FeB-type hafnium monosilicide was studied in RPBE (remark: not checked against measurements), where its ρ₀λ product along a (constant mean free path approximation) equals 32.5 ×10⁻¹⁶ Ω m², its b-axis ρ₀λ figure of merit in the constant-mean-free-path approximation equals 29.5 ×10⁻¹⁶ Ω m², its ρλ along the c axis at constant λ equals 33.8 ×10⁻¹⁶ Ω m² and its product of bulk resistivity and electron mean free path, averaged over current directions, with constant mean free path equals 31.8 ×10⁻¹⁶ Ω m².